First-principles data

[optB88-vdW] TiSnS4 [C2/m]: enthalpy of formation = -1.00 eV per atom